At the transition-state theory on HSE06-D3(BJ)//r2SCAN+rVV10 level, the reaction OH* + FC6H4NH2 → C6H5FN* + H2O on amorphous Al2O3 with 7.2 OH per nm² (1.11 nm² cell, gas at 10 Pa) (remark: not checked against measurements; one patch of a glass that a learned potential made; the slab has a lower form) shows an EA (Arrhenius) for volatile product desorption at 250 °C of 0.39 eV and a lg(k_des/s⁻¹) for gaseous product desorption, T = 250 °C of 11.8.